Simulation summary

AuO2Sc (R-3m) was studied in mTASK, where its hole effective mass mh* harmonically averaged over directions equals 0.424 mₑ.

Within r2SCAN+rVV10, ReS4Sn (P3m1) is found to have a lowest optical phonon frequency at Γ (imaginary shown as negative) of 25.49 cm-1.

AlRh7 (Fm-3m) (-2.25% biaxial strain in the (001) plane, other dimensions held) was studied in DFT (r2SCAN), where its electronic density of states near the Fermi level (within about 0.2 eV) equals 0.881 states/eV per atom, its ΔE vs. the undeformed cell equals 28.53 meV/atom and its average in-plane normal stress (+ tensile, − compressive) equals -15.36 GPa.

Within DFT (LDA), AlN4Sc2Y (P4mm) (on the lattice of Sc2InAlN4) is found to have an electronic density of states near the Fermi level (within about 0.2 eV) of 0.023 states/eV per atom.

Within DFT (PBEsol), Cr4Al11 (P-1) (+3.6% uniaxial strain along [100]) is found to have a lattice constant a of 5.219 angstrom, a lattice constant b of 5.104 angstrom, a unit-cell parameter c of 8.797 angstrom, a D_calc of 3.795 g/cc, an average distance from each atom to its closest neighbor of 2.513 angstrom and a min. Al–1NN distance of 2.463 angstrom.

CMn2 (C2/m) (spins parallel) was studied in MGGAC, where its net magnetic moment μ equals 1.60 Bohr magnetons per atom.

A sheet of Ga2InSe2Te (+2% uniaxial strain in its plane, at right angles to a shortest lattice vector) was studied in DFT (PBEsol) (remark: doubtful), where its conduction band minimum below the vacuum level equals 4.08 eV.

Within SevenNet-l3i5 (machine-learned potential), BaBi2S7Sc2 (R32) (remark: without LO-TO splitting) is found to have a top zone-centre optical mode of 403 cm-1.

Within DFT (PBEsol), AgAu2Pd3Sn8 (Pm) is found to have an electronic density of states near the Fermi level (within about 0.4 eV) of 0.364 states/eV per atom.

AlLiS4Si (I-4) was studied in DFT (PBEsol), where its conduction-band effective mass equals 0.56 mₑ.

Within hybrid DFT (HSE06), Cl6Hf2Li (P-31m) (at 2 GPa) is found to have a calculated VBM–CBM gap of 0.00 eV.

C2Cl3N (P21/c) (at 1.5 GPa) was studied in HSE06+D3(BJ), where its calculated VBM–CBM gap equals 5.76 eV.

Within DFT (PBEsol), BaCd2Cs2S4 (C2/m) (remark: doubtful) is found to have a hole effective mass mh* harmonically averaged over directions of 1.506 mₑ.

Within DFT (PBEsol), CGe7Si6 (R3m) (at 4 GPa) is found to have an electronic density of states near the Fermi level (within about 0.4 eV) of 0.093 states/eV per atom.

ordered AgSnSi0.5Ge0.5Se4 (C2) (-1% biaxial strain in the (010) plane) was studied in DFT (PBEsol), where its average volume per atom equals 27.9 A^3/atom.

Cd2Zn3S2Te3 (R3m) (+1% biaxial strain in the (0001) plane) was studied in PET-OMat-S+D3(BJ) (machine-learned potential), where its ΔE vs. the undeformed cell equals 1.620 meV/atom and its average in-plane normal stress (+ tensile, − compressive) equals 0.932 GPa.